Simulation summary

Calculations on orthorhombic PdNO2F6 [Cmmm, orthorhombic] with r2SCAN+D3(BJ) yield a magnetic moment of 0.10 μB/atom. Calculations on α-NiMoO4 with PBEsol yield a magnetic moment of 0.33 μB/atom. Calculations on rhombohedral LiRuBi2O6 [R3, rhombohedral] with PBEsol (remark: not the ground state) yield a magnetic moment of 0.26 μB/atom. Calculations on NaMnAs2 [I4/mmm] (at 1.5 GPa) with HSE06 yield a magnetic moment of 0.00 μB/atom.